Computed values

At the HSE level, In2SeS (P63mc, #186) shows a computed band gap Eg of 1.4 eV. According to r²SCAN, CsTi9N12 (C2/m) has a computed band gap Eg of 0.0 eV. At the r2SCAN+rVV10 level, K5SbH3I (P4mm, #99) shows a computed band gap Eg of 2.0 eV. According to HSE06+D3, ScSbO2S (Pnma, #62) has a computed band gap Eg of 2.3 eV. At the HSEsol level, LiMg7Hg23BS32 (Cm, #8) shows a computed band gap Eg of 1.3 eV. At the r2SCAN+rVV10 level, ThCdAs2 (P3m1, #156) shows a computed band gap Eg of 1.4 eV. At the HSE level, 2H-AgAlO2 shows a computed band gap Eg of 2.9 eV. In experiments on AgAlO2 (β, cristobalite type), the band gap is 2.83 eV. According to HSE, Rb2TlPt3Ir3B7N7Te12 (P3, #143) has a computed band gap Eg of 0.4 eV. According to r²SCAN, MgAl2GeP4 (Pmn21) has a computed band gap Eg of 1.6 eV. According to HSE, Ca4HfC9 (Im-3m, #229) has a computed band gap Eg of 0.3 eV. According to r²SCAN, Sr2GaMoO5N (Cc, #9) has a computed band gap Eg of 3.2 eV. According to HSE, Sn2GeN4 (Fd-3m, #227) has a computed band gap Eg of 2.0 eV.